First-principles data

Task: estimate the BEEF-vdW on rev-vdW-DF2 geometries result for an ordered monolayer of the thiol C10H5F17S (R-SH → RS* + ½ H2, R = 1H,1H,2H,2H-perfluorodecyl) on adsorbate-free Ir(111) surface (packing density 2.62 molecules/nm², 1 per supercell) (remark: this kind of calculation missed its lab check; such changes were mostly too negative).
Answer: Φ_coated − Φ_uncoated -0.45 eV

Task: estimate the RPBE//rev-vdW-DF2 result for AlCl3/Al3Sc(111) (Al/Sc termination, Cp precoverage 3.0 nm⁻²) (cell cross-section 2.03 nm^2) (remark: the same calculation in rev-vdW-DF2 missed its lab check on clean surfaces; the surface itself rearranges; may include a further rebuilding of the surface; the clean surface's cell may differ in width).
Answer: E_ads − E_ads(clean surface), positive if weaker 0.77 eV

Task: estimate the HSE06 on r2SCAN+rVV10 geometries result for ZrO2 (Pca2₁) (polar-phase (011) in-plane lattice, ε_∥ = -1%, this phase in its lowest-energy epitaxial orientation) (remark: not checked against measurements).
Answer: relative energy with respect to the ferroelectric Pca2_1 film 0.0 meV per formula unit

Q: What does HSE06 on r2SCAN geometries give for a Ga atom (bonded to 5 O at 1.89 to 1.96 Å) in am-Ga2O3 (melt-quench model no. 5, without defects) (remark: such values missed their lab check; a learned potential made the glass)?
A: The ⁷¹Ga quadrupole coupling constant (C_Q) is 21.5 MHz.